When monoclinic Na2Be3O4 (sodium beryllium oxide) (space group C2, No. 5) is calculated with r2SCAN, the density is 2.79 g/cc and the cohesive energy E_c is 5.20 eV atom⁻¹. When Sr4NiPtCu2 (space group P-6m2) is calculated with r2SCAN, the density is 4.87 g/cc, the energy relative to competing phases is 40 meV per atom, the cohesive energy E_c is 3.43 eV atom⁻¹ and the density of states at the Fermi level is 0.76 per eV per atom.